According to r2SCAN+rVV10, the reaction Si-H + HCl → Si-Cl + H2 of one molecule with one Si-H bond in hydrogenated amorphous silicon carbonitride (SiCN:H) with 21% H (modelled as Si46N32C26H28) (at one 1.49 Å bond picked as typical, with the attacked Si bonded to 1 H, 1 N and 2 C, and the leaving H to 1 Si) (remark: barely checked against measurements; the glass is a bond-switching model; other bonds change too; this glass's gap and easiest reactions may be those of defects; probably about 0.2 eV too low, to judge by coupled cluster on molecules) has a transition state energy E_TS (referenced to the free gas and pristine glass) of 1.25 eV and a reaction barrier measured from the molecule's most stable state beside the bond of 0.54 eV.

According to LAK with a full core hole on r2SCAN geometries, the mean spectrum of 8 random O atoms in amorphous In-Zn mixed oxide with a molar In-to-Zn ratio of 1:2 (defect-free, quenched sample 3, 1 eV broadening, energy scale calibrated to ZnO's measured peak) (remark: not checked against measurements; a learned potential made the glass) has an O K-edge XAS cross section at the maximum of the sole peak of 0.98 Mb.

At the DD-PBE0 on HSE06 geometries level, Hg on Si's site in zinc-blende SiGe in F-43m (an ordered alloy, charge 0, spin 1, about C3v symmetry, nucleus: Ge with 3 Si at 2.36 to 2.39 Å and 1 Hg at 2.59 Å, with the most spin, mean of 3 alike) (remark: the ground state is unsure; the isotropic part lacks core polarization) shows an isotropic hyperfine coupling A_iso of the ⁷³Ge nucleus of -9.54 MHz and an anisotropic ⁷³Ge hyperfine coupling constant b (A∥ = a + 2b) of -5.30 MHz.

At the RPBE ΔSCF on r2SCAN+rVV10 geometries level, a surface Cu atom (bonded to H and 9 Cu, and to Si of the adsorbate; 0.1 Å above the adsorbate-free surface's top heavy atom; one of 2 alike) beside intact adsorbed (di-sec-butylamino)silane on clean Cu(111) (coverage 1.14 per nm²) (remark: its lab check passed, but had no case like this) shows a BE(Cu 2p3/2) relative to the Fermi edge with single-line experimental calibration of 933.32 eV and a binding energy offset of the copper 2p3/2 photoemission peak from the substrate's own peak of 0.51 eV.

At the r2SCAN+rVV10 level, planar-constrained hexagonal h-AlN with 12.5% of the cations replaced by In and 12.5% by Y (stress-free, one quasi-random Al36In6Y6N48 cell) (remark: not checked against measurements) shows a lattice parameter a of 3.429 Å and a cell parameter c of 4.410 Å.

According to r2SCAN on HSE06 geometries, C in an interstitial position in monoclinic Ga₂O₃ (charge +1, spin 1/2, about C1 symmetry, nucleus: O with 1 C at 1.34 Å and 2 Ga at 1.93 to 2.05 Å, 1.34 Å from the atom with the most spin) (remark: this charge is never the stable one) has an integrated spin magnetization in the atom's Voronoi volume of 0.073 electrons.

According to r2SCAN+rVV10, the etch step (*Ge)3GeH + Cl2(g) → (*Ge)2GeHCl + *GeCl (Cl2 breaking the Ge-Ge back bond) on Ge(111), with one H on each top Ge atom (1.25 nm² cell) (remark: not checked against measurements) has a reaction energy E_rxn of product formation at the best site located, referenced to infinitely separated reactants of -0.40 eV.

At the optB88-vdW//rev-vdW-DF2 level, the reaction Al(C2H5)3* → Al(C2H5)2* + C2H5* on Al-terminated γ-TiAl(110) precovered with 7.3 Br per nm² (1.37 nm² cell) (remark: the same calculation in rev-vdW-DF2 missed its lab check on clean surfaces' barriers; the surface itself rearranges; the layer has a lower arrangement that the search missed; the saddle has no imaginary mode on a rigid slab; may include a further rebuilding of the surface; the saddle is mainly another motion than the bond's breaking) shows a transition-state energy relative to the adsorbed reactant of 0.42 eV.

According to ωB97M-V with measured sublimation enthalpies and rev-vdW-DF2's formation energy of the solid, the reaction Co(iPr-dad)2(g) + Al(CH3CH(CH2)CH3)3(g) → CoAl(s) + 3 CH3C(CH2)CH3(g) + 4 CH3CCH(g) + 4 HCN(g) + 15/2 H2(g) (iPr-dad: 1,4-diisopropyl-1,4-diazabutadiene) (remark: this method missed its lab check) has an enthalpy change of the reaction at 298 K of 14.63 eV.

According to hybrid DFT (HSE06), an O dangling bond (backed by one Si) with added F near the interface of SiO2 on Si(001) (4.0 Å into the amorphous SiO2 from interface 1) (remark: one site in one model; the passivant doesn't stay bonded at the defect; the defect moves or rebonds away from this site) has an integrated spin density in charge state -2 of 0.00 μB, a F–Si bond length, the shortest bond of the F atom, in charge state -2 of 1.669 Å and an IAO-based partial atomic charge on F at total charge -2 of -0.61 e.

At the B3LYP-D4/C-PCM level, the second transition state in the aqueous cleavage of the Si-Si bond of Si(OH)₃-SiF₃ (a cluster model of silicon) by F⁻ (3 further explicit waters, etchant at 1 mol/L, associative path; at this point: Si-Si breaks) shows a Si–Si_LG distance (LG: leaving group) of 2.913 Å and an imaginary frequency magnitude of 111 1/cm.

According to harmonic transition-state theory on optB88-vdW//rev-vdW-DF2, Hf(NH₂)(HI)I* formation from Hf(NH₃)I₂* on Hf/N-terminated HfN(100) (remark: the same calculation in rev-vdW-DF2 missed its lab check on barriers; only an estimate, as no saddle converged) has a decadic logarithm of the forward rate coefficient in s⁻¹ at 200 °C of -1.5, a decadic logarithm of the forward rate coefficient in s⁻¹ at 300 °C of 1.0, a decadic logarithm of the forward rate coefficient in s⁻¹ at 400 °C of 2.8 and a log10 k_b(300 °C) in s⁻¹, backward reaction of 11.1.

According to LAK with a full core hole on r2SCAN geometries, an O atom (neighbours Ga at 1.82 Å (which has 4 O), Ga at 1.87 Å (4 O), Ga at 2.06 Å (5 O)) in amorphous Ga-Zn oxide (Ga:Zn = 5:1) (defect-free, quenched sample 3, 1 eV broadening, energy scale calibrated to ZnO's measured peak) (remark: such values missed their lab check; a learned potential made the glass) has a X-ray absorption onset E_onset at the O K edge (0.25 Mb criterion) of 532.72 eV, a centroid energy of the O K-edge absorption spectrum between 528 and 548 eV of 538.73 eV, a 1st peak energy in O K-XANES (of 2 peaks) of 534.6 eV and an O K-edge absorption peak energy (2nd of 2 peaks) of 536.8 eV.

According to DFT (r2SCAN), the 15 O atoms (those within 4 Å of the defect) at an O vacancy holding one H (charge -1; as H on metal; the missing O was bonded to 2 In, 1 Ga and 1 Zn; nearest metals Zn at 2.0 Å, Ga at 2.1 Å, In at 2.3 Å, In at 2.5 Å and In at 3.2 Å) in amorphous InGaZnO_x (In/Ga/Zn molar ratio 3/1/1) (remark: not checked against measurements; a learned potential made the glass; it may ionize in a larger cell; metals trap two of the electrons, and in HSE06 such forms are almost never as stable as charge +1; without the cell's charged background, about 0.2 eV higher per unit of positive charge) has a site-averaged initial-state O 1s CLBE shift relative to the same sites without the defect of -0.09 eV.

At the rev-vdW-DF2 level, the band of the C-C stretch of CH3 bonded to C (mixed with the skeletal bend at C bonded to three C and Hf; one mode per cell) at the reacting site after the step N-H* + Hf(MeCp)2Me(OMe) → N-Hf(MeCp)2(OMe)* + CH4 on β-Si₃N₄(0001) functionalized with NH₂ at 6.0/nm² and NH at 6.0/nm² (1.5 nm² cell) (remark: the product may have lower forms) shows an average bond length for the stretching mode of 1.500 Å.

According to DFT (r2SCAN), Cu on Ga's site at the As core of the Frank partial of vacancy type in GaAs in #216 (Burgers vector 1/3⟨111⟩, line along ⟨110⟩, fault plane (111), lowest core structure found, one defect per 16.0 Å of line) has a nearest-neighbor distance of Cu at the dislocation core, charge state 0 of 2.36 Å, a Löwdin charge on Cu at the dislocation core in charge state 0 of 0.71 e, a distance r from the core center, most stable site, charge state 0 of 0.7 Å and a percentage excess in Voronoi volume, in the pristine core, at its preferred site in charge state 0 of 2.6 %.